Calculations on the ZnMgO2 (001) surface [I41/amd] (slab thickness = 10.6 Å) with r²SCAN yield an electron affinity of 2.61 eV.